We ran DFT-r2SCAN on ScIn2BN4 (P3m1) (remark: doubtful) and found that its mean electronic dielectric constant ε∞ is 7.064.
When ScBiFe2O6 (R3, no. 146) is calculated with DFT-PBEsol, the ΔHf is -1.81 eV per atom.